Computed values

DFT-PBEsol predicts that cubic TaHfW₂ (space group Fm3̄m) has a single-crystal elastic constant C44 of 78.04 GPa, a VRH Poisson's ratio of 0.349, a polycrystalline longitudinal sound velocity of 4.310 km/s, an aggregate shear-wave velocity VS of 2.075 km/s and an elastic Debye temperature θD of 269.5 K.